Computed values

* AsH2(tBu) adsorbed on bare Cu(111), associative (non-dissociative) adsorption at 1.14 nm⁻²: rev-vdW-DF2 minimum As-Cu distance between adsorbate As and surface Cu 2.39 angstrom